Simulation summary

Calculations on rutile-phase TiO2 containing 2 Y in place of Ti and 1 vacant O site per 8 formula units ((110) layer lattice-matched by strain to IrO2, lowest in energy of the arrangements tried, Cm space group) with PBEsol (remark: not checked against measurements; the rutile cell may be better seen as another phase, as it has trigonal-prismatic sites; the rutile cell is partly reconstructed; for one orientation of the dopants; the film keeps a shear from its dopants' order) yield an in-plane strain εa imposed through the basal lattice constant (tensile > 0) of -5.80 % and an εin-plane imposed through lattice constant c (tensile strain positive) of 1.10 %.